r2SCAN+rVV10 run on KGdO2 in R-3m, (0001) surface finished: surface energy = 0.88 J/m²
LDA run on PdY2N(130) slab in Cmcm finished: surface energy = 1.34 J/m²